Simulation summary

MACE-MPA-0+D3(BJ) (machine-learned potential) predicts that rock-salt baria (space group Fm-3m) (shear strain of +3% between the [001] and [110] directions) has an elastic strain energy of 1.892 meV per atom and a shear component of the stress tensor of 0.949 GPa.

EAM (force field) gives L11 PtCu (space group R-3m) (biaxially strained by +1.6% in the (10-10) plane) an elastic strain energy of 4.348 meV per atom and an average in-plane stress (tensile positive) of 3.385 GPa.

EAM (force field) gives Co2Ag3Al2 (space group C2/m) (-2.4% biaxial strain in the (001) plane, other dimensions held) (remark: doubtful: it relaxed to a cell whose proportions differ from the given one's by over 8%) an elastic strain energy of 16.62 meV per atom and an average in-plane stress (tensile positive) of -7.573 GPa.

DFT-r2SCAN gives FeGa3 (space group P42/mnm) (+6.75% shear strain between [100] and [001]) an elastic strain energy of 19.77 meV per atom and a shear component of the stress tensor of 6.010 GPa.

DFT-PBEsol predicts that monoclinic Si1 Sn1 (space group Cm) ((001) biaxial strain, ε∥ = -1.5%, ε⊥ = 0) has an elastic strain energy of 5.773 meV per atom and an average in-plane stress (tensile positive) of -2.179 GPa.

MACE-MPA-0 (machine-learned potential) gives cubic Ga7 Ti1 (space group Fm-3m) ((001) biaxial strain, ε∥ = +1%, ε⊥ = 0) an elastic strain energy of 1.680 meV per atom and an average in-plane stress (tensile positive) of 1.535 GPa.

N12 gives Sc5Co4Pd (space group P4/mmm) (-2% biaxial strain in the (001) plane) (remark: doubtful) an elastic strain energy of 8.508 meV per atom.

DFT-PBEsol gives HgSe (space group P3221) (+1.6% uniaxial strain along [1-100]) an elastic strain energy of 0.577 meV per atom and a uniaxial stress (tension positive) of 0.467 GPa.

PET-OMAD-S (machine-learned potential) predicts that orthorhombic Mo2 Nb3 Ru1 (space group Cmmm) ((001) biaxial strain, ε∥ = +1.5%, ε⊥ = 0) has an elastic strain energy of 11.05 meV per atom and an average in-plane stress (tensile positive) of 7.148 GPa.

PET-MAD-S 1.6 (machine-learned potential) gives orthorhombic Co1 Ir1 Nb2 (space group Pmn2_1) ((010) biaxial strain, ε∥ = -4.5%, ε⊥ = 0) (remark: doubtful: it relaxed to a cell whose proportions differ from the given one's by over 8%) an elastic strain energy of 105.9 meV per atom and an average in-plane stress (tensile positive) of -26.59 GPa.

MACE-MPA-0 (machine-learned potential) gives cubic Co8 Mn4 Pb3 Sn1 (space group Pm-3m) (-0.8% axial strain in the [001] direction) an elastic strain energy of 0.292 meV per atom and a uniaxial stress (tension positive) of -0.830 GPa.

rigid-ion Morse (force field) gives karrooite (magnesium dititanate) (biaxially strained by +1.6% in the (010) plane) an elastic strain energy of 6.052 meV per atom and an average in-plane stress (tensile positive) of 5.095 GPa.

DFT-r2SCAN predicts that GeSi2O6 (space group C222) (-1.6% biaxial strain in the (001) plane) has an elastic strain energy of 3.104 meV per atom and an average in-plane stress (tensile positive) of -2.039 GPa.

DFT-r2SCAN predicts that monoclinic Ge1 Sn3 Te4 (space group P2/c) (+3% axial strain in the [001] direction) has an elastic strain energy of 4.312 meV per atom and a uniaxial stress (tension positive) of 1.402 GPa.

DFT-r2SCAN predicts that tetragonal Ba2 Cu1 In1 O3 S1 (space group P4/nmm) (shear strain of +3% between the [110] and [001] directions) (remark: doubtful: the cells may differ in a second way, such as a distortion that only some of them made, so their differences needn't come from the stated change) has an elastic strain energy of 2.215 meV per atom.

PET-MAD-S 1.6 (machine-learned potential) gives cubic calcium pyrotantalate (space group Fd-3m) (-0.8% axial strain in the [111] direction) an elastic strain energy of 0.694 meV per atom and a uniaxial stress (tension positive) of -2.175 GPa.

EAM (force field) predicts that orthorhombic nickel trialuminide (space group Pmmm) (biaxially strained by -1.6% in the (001) plane) has an elastic strain energy of 2.789 meV per atom and an average in-plane stress (tensile positive) of -1.951 GPa.

PET-OMat-S+D3(BJ) (machine-learned potential) gives TiCl2 (space group Fmm2) (+0.5% biaxial strain in the (010) plane) an elastic strain energy of 0.488 meV per atom and an average in-plane stress (tensile positive) of 0.805 GPa.

PET-OMAD-S (machine-learned potential) predicts that orthorhombic dicobalt carbide (space group Pnnm) (uniaxial [100] strain of -2.25%, laterally clamped) has an elastic strain energy of 5.367 meV per atom and a uniaxial stress (tension positive) of -8.878 GPa.

DFT-PBEsol gives tetragonal Al4 Ga1 N5 (space group I-4) (+2% axial strain in the [110] direction) an elastic strain energy of 3.173 meV per atom and a uniaxial stress (tension positive) of 4.880 GPa.

DFT-r2SCAN gives cubic Ba2 O6 Se1 Zn1 (space group Fm-3m) (+1.2% axial strain in the [001] direction) an elastic strain energy of 0.297 meV per atom and a uniaxial stress (tension positive) of 0.753 GPa.

DFT-PBEsol gives stannite copper cadmium tin sulphide (+1% axial strain in the [100] direction) an elastic strain energy of 0.273 meV per atom and a uniaxial stress (tension positive) of 0.422 GPa.

MACE-MPA-0 (machine-learned potential) predicts that hexagonal Al3 Co2 W3 (space group P-62m) ((11-20) biaxial strain, ε∥ = +2.4%, ε⊥ = 0) has an elastic strain energy of 21.39 meV per atom and an average in-plane stress (tensile positive) of 9.411 GPa.

PET-OMat-S (machine-learned potential) gives L10 NiPt (space group P4/mmm) (+2.4% biaxial strain in the (100) plane) an elastic strain energy of 15.68 meV per atom and an average in-plane stress (tensile positive) of 7.784 GPa.